{"formula": "YCuSb2", "sg": "P4/nmm", "case": "(113) surface", "xc": "DFT-PBEsol", "E_surf [J/m²]": 0.90}
{"formula": "Ba3NbAs3O", "sg": "Pnma", "xc": "r²SCAN+rVV10", "volume per atom [Å^3/atom]": 31.6}
{"formula": "Sr3SiO", "sg": "Pnma", "xc": "r²SCAN+rVV10", "theoretical density [g/cc]": 4.02, "energy relative to competing phases [meV/atom]": -24, "cohesion energy [eV per atom]": 4.23}
{"formula": "ordered Cu2Se2.5S0.5", "sg": "Pmmn", "xc": "DFT (r2SCAN)", "lowest principal value of ρ_e-ph at 300 K from the r2SCAN functional [μΩ cm]": 69.73}
{"formula": "Ta2NiAs", "sg": "P21/m", "xc": "DFT (r2SCAN)", "rigidity modulus [GPa]": 101, "Young modulus [GPa]": 264}
{"formula": "AgZn2GaSe4", "sg": "I-42m", "xc": "derived from AMSET without the carriers' screening of phonons (r²SCAN's bands fitted to HSE06's, with spin-orbit coupling), and from the phonons' Boltzmann equation (r²SCAN)", "dimensionless figure of merit at 600 K, optimised over electron concentration, with the phonon thermal conductivity scaled from 300 K": 0.179}
{"formula": "Hf2TiN", "sg": "Immm", "xc": "the bands' velocities (r²SCAN, with PBEsol's spin-orbit correction)", "ħω_p (r2SCAN, incl. any SOC correction) [eV]": 3.61}
{"formula": "SrCdGa4O8", "sg": "Imm2", "xc": "DFT (r2SCAN)", "magnetization M [Bohr magnetons per atom]": 0.00}
{"formula": "AgZnGaTe3 (001)", "sg": "I-42d", "xc": "DFT (r2SCAN)", "E_surf [J/m²]": 0.36}
{"formula": "α-mercurous molybdate", "sg": "C2/c", "xc": "Boltzmann equation in r²SCAN+D4", "fraction of the phonon thermal conductivity carried by interband tunneling at 300 K (r2SCAN BTE) [%]": 8.92, "isotropic average of the lattice thermal conductivity tensor at 300 K (Boltzmann transport, r2SCAN meta-GGA) [W/m·K]": 2.05, "mean fractional phonon linewidth ⟨Γ/ω⟩ at T = 300 K from vdW-corrected r²SCAN [%]": 3.4, "minimum over directions of the lattice thermal conductivity κ_l at 300 K from r2SCAN Boltzmann transport [W/m·K]": 0.87, "ratio of the largest to the smallest principal lattice thermal conductivity at 300 K in r2SCAN with van der Waals interactions": 4.3}
{"formula": "Bi5Ru2O12", "sg": "C2/m", "xc": "r²SCAN+DMFT at 600 K, paramagnetic, with an assumed rate for phonons", "DMFT-calculated specific electrical resistance at 600 K [μΩ cm]": 2547, "thermopower at 600 K from DMFT [uV/K]": -35.7}
{"formula": "Mn2VO5", "sg": "C2/c", "xc": "Boltzmann equation in the hybrid HSE06", "remark": "without scattering by spins", "HSE06 anisotropy ratio (max/min) of the lattice thermal conductivity at 300 K": 1.71, "smallest principal value of the lattice thermal conductivity tensor at 300 K (HSE06) [W/m·K]": 1.98, "mean phonon thermal conductivity at 300 K from Boltzmann transport with the HSE06 hybrid functional [W/m·K]": 2.54}
{"formula": "antiperovskite Ca3GeN", "xc": "DFT (r2SCAN)", "heat of formation [eV per atom]": -0.87}
{"formula": "Y6WO12", "sg": "R-3", "xc": "DFT (r2SCAN)", "lattice thermal conductivity along the a axis at 300 K from the Boltzmann transport equation with r2SCAN [W/m·K]": 4.06, "phonon thermal conductivity along b at 300 K from r²SCAN Boltzmann transport calculations [W/m·K]": 4.06, "c-axis lattice thermal conductivity at 300 K from the Boltzmann transport equation with r2SCAN [W/m·K]": 5.41, "mean free path above which phonons carry half of the heat at 300 K (Boltzmann transport, r²SCAN) [nm]": 41.8, "direction-averaged phonon thermal conductivity of the isotopically pure crystal at 300 K from the Boltzmann transport equation with r2SCAN [W/m·K]": 4.51, "Γ_4ph/Γ_total of heat-carrying phonons at 300 K (r2SCAN, BTE) [%]": 8.7}
{"formula": "CdSc2O2", "sg": "I4/mmm", "xc": "isotropic Eliashberg theory in r²SCAN", "T_c (isotropic Migdal–Eliashberg) [K]": 0.0}
{"formula": "tungsten disulfide (WS2)", "sg": "R3m", "expt.": "smallest direct gap = 2.06 eV (3R, 77 K, A exciton transition energy, exciton binding not added), optical gap = 2.07 eV (3R), density = 7.73 g/cm³ (3R)", "xc": "HSE06+D3", "calculated minimum direct band gap [eV]": 2.50, "calculated electronic band gap E_g with SOC included [eV]": 1.18, "theoretical density [g/cc]": 8.21, "energy relative to competing phases [meV/atom]": -910}
{"formula": "BaLa2O4", "sg": "Pnma", "xc": "r²SCAN+rVV10", "compression modulus [GPa]": 84}
{"formula": "La7Rh5", "sg": "Cm", "xc": "DFT (r2SCAN)", "volume per atom [Å^3/atom]": 27.5}
{"formula": "K2NaAlAs2", "sg": "Ibam", "xc": "an optimally tuned hybrid (PBE-based)", "tuned fraction of short-range exact exchange [%]": 31.5, "spread Ω of the Wannier function used in the optimal tuning [Å²]": 3.35}
{"formula": "W5N6 (11-23)", "sg": "P63/mcm", "xc": "DFT (r2SCAN)", "E_surf [J/m²]": 2.12}
{"formula": "Hg2CdSe3", "sg": "Imm2", "case": "temperature: 300, grain: 20", "xc": "DFT (r2SCAN)", "Γ_4ph/Γ_total of heat-carrying phonons at 300 K (r2SCAN, BTE) [%]": 44.8, "mean free path above which phonons carry half of the heat at 300 K (Boltzmann transport, r²SCAN) [nm]": 7.6}
{"formula": "Ge2TeS2", "sg": "Cc", "case": "temperature: 600, bands: hse06, carriers: holes, doping: 19", "xc": "strained cells' stresses (r²SCAN+rVV10)", "longitudinal modulus used as AMSET input [GPa]": 14}
{"formula": "LuBiO3", "sg": "R3c", "xc": "r²SCANh", "heat of formation [eV per atom]": -2.52}
{"formula": "TaTe5", "sg": "Cmcm", "xc": "Meep, on r²SCAN", "wire-grid polarizer extinction ratio at 365 nm [dB]": 25.2, "TM transmittance of the wire-grid polarizer at 365 nm [%]": 65}